DFT results

| formula | case | functional | remark | change in the mean electrostatic potential at GaSe-type AlSe's atoms relative to the polar layer's [V] |
|---|---|---|---|---|
| monolayer GaSe-type AlSe on a polar monolayer of CuInP2Se6 | √3×√3 on 1×1 cells, rotated by 30°, the polar layer strained to fit, as the polar layer's dipole switches from away from GaSe-type AlSe to toward it | rev-vdW-DF2 with spin-orbit coupling | not checked against measurements | 0.258 |